Computed values

Cs6InAs3 (P21/m) (at 300 K) was studied in r2SCAN+rVV10, where its frequency at 50% cumulative lattice thermal conductivity for 100 nm grains equals 21 1/cm and its frequency at 90% cumulative lattice thermal conductivity for 100 nm grains equals 86 1/cm.
Within r2SCAN+rVV10, TlSbTe2 (R-3m) (at 300 K) is found to have a frequency at 50% cumulative lattice thermal conductivity for 100 nm grains of 32 1/cm and a frequency at 90% cumulative lattice thermal conductivity for 100 nm grains of 105 1/cm.
Within r2SCAN+rVV10, KCuS (Pnma) (at 300 K) is found to have a frequency at 50% cumulative lattice thermal conductivity for 100 nm grains of 39 1/cm and a frequency at 90% cumulative lattice thermal conductivity for 100 nm grains of 103 1/cm.
Within r²SCAN, CaMg2AsP (P3m1) (at 300 K) is found to have a frequency at 50% cumulative lattice thermal conductivity for 100 nm grains of 97 1/cm and a frequency at 90% cumulative lattice thermal conductivity for 100 nm grains of 182 1/cm.
Within r²SCAN, Ca6GeO8 (Fm-3m) (at 600 K) is found to have a frequency at 50% cumulative lattice thermal conductivity for 100 nm grains of 99 1/cm and a frequency at 90% cumulative lattice thermal conductivity for 100 nm grains of 272 1/cm.
CuHPO4 (R-3) (at 300 K) was studied in r²SCAN, where its frequency at 50% cumulative lattice thermal conductivity for 100 nm grains equals 55 1/cm and its frequency at 90% cumulative lattice thermal conductivity for 100 nm grains equals 157 1/cm.
ZnGa2TeSe3 (P1) (at 300 K) was studied in r2SCAN+rVV10, where its frequency at 50% cumulative lattice thermal conductivity for 100 nm grains equals 48 1/cm and its frequency at 90% cumulative lattice thermal conductivity for 100 nm grains equals 86 1/cm.
Within r2SCAN+rVV10, AgCuAl2Te4 (I-4) (at 300 K) is found to have a frequency at 50% cumulative lattice thermal conductivity for 100 nm grains of 45 1/cm and a frequency at 90% cumulative lattice thermal conductivity for 100 nm grains of 100 1/cm.
Within r2SCAN+rVV10, beta-potassium ditelluride (P63/mmc) (at 300 K) is found to have a frequency at 50% cumulative lattice thermal conductivity for 100 nm grains of 31 1/cm and a frequency at 90% cumulative lattice thermal conductivity for 100 nm grains of 56 1/cm.
MgZnSi2As4 (I-4) (at 300 K) was studied in r²SCAN, where its frequency at 50% cumulative lattice thermal conductivity for 100 nm grains equals 66 1/cm and its frequency at 90% cumulative lattice thermal conductivity for 100 nm grains equals 153 1/cm.
Within r²SCAN, BaSrGa4O8 (Imm2) (at 600 K) is found to have a frequency at 50% cumulative lattice thermal conductivity for 100 nm grains of 52 1/cm and a frequency at 90% cumulative lattice thermal conductivity for 100 nm grains of 283 1/cm.
Ag2MnGaSe4 (I-4) (at 300 K) was studied in r2SCAN+rVV10, where its frequency at 50% cumulative lattice thermal conductivity for 100 nm grains equals 29 1/cm and its frequency at 90% cumulative lattice thermal conductivity for 100 nm grains equals 91 1/cm.
Ba2YFeO6 (Fm-3m) (at 300 K) was studied in r2SCAN+U, where its frequency at 50% cumulative lattice thermal conductivity for 100 nm grains equals 115 1/cm and its frequency at 90% cumulative lattice thermal conductivity for 100 nm grains equals 254 1/cm.
Within r2SCAN+rVV10, NbP2S6 (P1) (at 600 K) is found to have a frequency at 50% cumulative lattice thermal conductivity for 100 nm grains of 50 1/cm and a frequency at 90% cumulative lattice thermal conductivity for 100 nm grains of 99 1/cm.
BSF (P21/m) (at 300 K) was studied in r2SCAN+rVV10, where its frequency at 50% cumulative lattice thermal conductivity for 100 nm grains equals 156 1/cm and its frequency at 90% cumulative lattice thermal conductivity for 100 nm grains equals 379 1/cm.
Within r²SCAN, SbB3O6 (C2) (at 300 K) is found to have a frequency at 50% cumulative lattice thermal conductivity for 100 nm grains of 81 1/cm and a frequency at 90% cumulative lattice thermal conductivity for 100 nm grains of 558 1/cm.